First-principles data

r²SCAN+rVV10 gives tetragonal InNaGeTe4 (space group I-4) an electron DOS effective mass of 0.39 m_e, a Nc at 300 K of 6.2e+18 cm^-3, an energy of the next conduction band above the lowest one of 1.05 eV, a hole effective mass of 1.2 m_e, a hole density-of-states effective mass of 5.9 m_e and an effective density of states in the valence band at 300 K of 3.6e+20 cm^-3.